DFT results

Task: estimate the r2SCAN+rVV10 result for an I atom (bonded to 2 Zn of the surface) of reacted SiH2I2 (split into FH2ISi (with F from the slab, with no bond to the surface) and I (on Zn)) on wurtzite ZnO(101̄0) bearing 11.9 F per nm² after fluorination (θ = 0.75 nm⁻²) (remark: the surface is metastable, as it has a lower form; other products may be lower).
Answer: closest I–Zn contact distance to the surface 2.56 angstrom, longest I–Zn bond length to the surface 2.58 angstrom and z − z(top heavy atom of the adsorbate-free surface) 0.2 angstrom